Computed values

Within r2SCAN on HSE06 geometries, Ge-site Sc (Sc_Ge) in rutile GeO2 in P42/mnm, #136 (charge 0, spin 1/2, about Cs symmetry, nucleus: Ge with 6 O at 1.83 to 1.97 Å, 1.97 Å from the atom with the most spin) is found to have a CQ(⁷³Ge) of 13.5 MHz and a net spin within the atom's Voronoi cell of -0.007 electrons.